Simulation summary

According to GGA-PBEsol, 21R-carborundum (under uniaxial strain of -2% in the [1-100] direction) has a calculated VBM–CBM gap of 1.45 eV. As measured, unstrained SiC (21R, R3m) has a band gap of 2.86 eV (4.2 K, indirect, exciton gap (exciton binding energy not added)).

At the GW (G0W0 from PBE) level, SnSi<sub>7</sub> (space group P-43m, No. 215) (under uniaxial strain of +1.5% in the [110] direction) shows a calculated smallest valence-to-conduction band gap at the same k-point of 0.570 eV.

According to HSE, ScBi<sub>2</sub>AlO<sub>6</sub> (space group R3, No. 146) has a calculated smallest valence-to-conduction band gap at the same k-point of 4.538 eV.

According to GGA-PBEsol, In<sub>2</sub>GaAs<sub>3</sub> (space group I-4m2, No. 119) (+3% (001) biaxial strain, out-of-plane dimension fixed) has an average nearest-neighbour interatomic distance of 2.608 angstrom, a shortest As–X distance (X in the first shell) of 2.550 angstrom and a d<sub>max</sub> from As to its first coordination shell of 2.672 angstrom.

According to GGA-PBE, Cu<sub>2</sub>TaNbS<sub>6</sub> (space group Pmc2<sub>1</sub>, No. 26) (under uniaxial strain of +1.6% in the [010] direction) has a CBM effective mass of 1.05 mₑ.

According to GGA-PBEsol, Zr<sub>5</sub>TiN<sub>6</sub> (space group Pmmm, No. 47) ((001) biaxial strain, ε = -3%) has a mean density of states in a window of roughly ±0.4 eV centred on E<sub>F</sub> of 0.328 states/eV per atom, a ΔE vs. the undeformed cell of 37.87 meV atom⁻¹ and a mean in-plane stress (negative in compression) of -18.45 GPa.

According to r²SCAN, Y<sub>2</sub>GeSiO<sub>7</sub> (space group Cm, No. 8) (under uniaxial strain of -1.5% in the [001] direction) has a volume of 13.5 Å3/atom.

According to GGA-PBE, WN2 (space group P-6m2) (-1% uniaxial strain along [1-100]) has a ΔE vs. the undeformed cell of 1.617 meV atom⁻¹ and a σ<sub>uniaxial</sub> (tensile > 0) of -5.151 GPa.